Formula & Functional & Nearest C neighbor distance in the transition-state geometry of the most favorable hop [Å] & Transition-state height above the clean surface's topmost atom, for the lowest-barrier hop [Å] & Bader charge at the transition state of the lowest-barrier hop [e] & Size of the adatom's Hirshfeld spin moment at the activated state of the easiest hop [μB] \\
\hline
isolated Ni atom adsorbed on graphene at +3% biaxial strain & r2SCAN+rVV10 & 1.90 & 1.79 & 0.40 & 0.00 \\